Calculated properties

Compound, System, Method, Remark, Quadrupole coupling C_Q of ¹⁷O [MHz]
InGaZnO4 (amorphous), "O atom (bonded to 2 In, 1 Ga and 1 Zn; 3.11 Å from the defect) at an O vacancy (charge 0; the missing O was bonded to 2 In and 2 Zn; nearest metals In at 1.7 Å, Zn at 1.8 Å, In at 2.4 Å, Ga at 3.0 Å and Zn at 3.5 Å)", HSE06 on r2SCAN geometries, such values missed their lab check; a learned potential made the glass; includes a lasting rearrangement of the glass, 3.38